r2SCAN ΔSCF on r2SCAN+rVV10 geometries predicts that a surface O atom (bonded to H, O and Zr; donating an H bond to F; 0.2 Å above the adsorbate-free surface's top heavy atom) beside reacted F2 (split into 2 × F (on Zr)) on hydroxylated m-ZrO2(-111) slab with 4.5 bridge-bonded OH per nm² of surface (θ = 0.75 nm⁻²) (remark: its lab check passed, but had no case like this; other products may be lower) has a ΔBE_initial(O 1s) vs. substrate peak of 3.07 eV. HSE06 (relaxed in HSE06) predicts that O interstitial in amorphous Ga-Zn-O (Ga:Zn = 1:2) (peroxide configuration when the defect charge is 0, one O coordinated by Ga (1.89 Å) and Zn (2.03 Å), the other by three Zn (2.05, 2.23, 2.24 Å)) (remark: a learned potential made the glass; not checked against measurements, and a related check on crystals missed; one site in one model) has a (0/-) level's depth below the conduction band minimum of 1.25 eV, a (-/2-) level's depth below the conduction band minimum of 1.51 eV, a (0/2-) level relative to the valence band maximum of 1.39 eV, a (0/-) level relative to the valence band maximum of 1.52 eV and a (-/2-) level relative to the valence band maximum of 1.26 eV. DD-PBE0 on HSE06 geometries predicts that a substitutional Cr impurity at the Ga site in hexagonal GaN (charge 0, spin 3/2, about C1 symmetry, nucleus: Ga with 4 N at 1.94 to 1.95 Å, 3.21 Å from the atom with the most spin) (remark: the isotropic part lacks core polarization) has a ⁶⁹Ga isotropic hyperfine coupling of 31.9 MHz and a dipolar hyperfine coupling T(⁶⁹Ga) (A∥ = A_iso + 2T) of 1.49 MHz. rev-vdW-DF2//r2SCAN+rVV10 predicts that 1,3-dimethylimidazol-2-ylidene adsorbed on β-Si3N4(0001) with 6.0 NH2 and 6.0 NH per nm² (molecularly adsorbed at 0.67 per nm²) (remark: not checked against measurements) has a ΔE_ads (negative means binding) of -0.55 eV.